First-principles data

CrSBr (Pmmn, #59), temperature: 300 K by r2SCAN+rVV10 → lattice thermal conductivity (a) 20 W/(m K), lattice thermal conductivity (b) 9.9 W/(m K), lattice thermal conductivity (c) 0.96 W/(m K)
BiTeI (P3m1, #156), temperature: 600 K by r2SCAN+rVV10 → lattice thermal conductivity (a) 1.4 W/(m K), lattice thermal conductivity (b) 1.4 W/(m K), lattice thermal conductivity (c) 0.36 W/(m K)
AgScCr2O8 (silver scandium chromium oxide) (I-4m2, #119), temperature: 300 K by r²SCAN → lattice thermal conductivity 1.7 W/(m K), isotopically pure lattice thermal conductivity 1.7 W/(m K), lattice thermal conductivity in 100 nm grains 1.6 W/(m K), lattice thermal diffusivity 0.66 mm²/s, isochoric heat capacity 2.51 MJ/(m³ K), heat capacity weighted anharmonic linewidth percent of frequency 8.0
Ti-Sn compound Ti2Sn (P6_3/mmc, #194), temperature: 300 K by r²SCAN (remark: metallic, and in good metals electrons carry most of the heat; the lattice part leaves out scattering by electrons, so may be too high) → lattice thermal conductivity 13 W/(m K), isotopically pure lattice thermal conductivity 13 W/(m K), lattice thermal conductivity in 100 nm grains 8.5 W/(m K), lattice thermal diffusivity 5.9 mm²/s, isochoric heat capacity 2.12 MJ/(m³ K), heat capacity weighted anharmonic linewidth percent of frequency 0.82